Crystal & System & Theory & Remark & Shortest adsorbate–surface Cl–Ru distance [Å] \\
\hline
chlorotrimethylsilane on the clean Ru(0001) surface & undissociated, 0.99 molecules/nm² & rev-vdW-DF2 & at best metastable, as a reacted form is lower in r2SCAN+rVV10 & 2.55 \\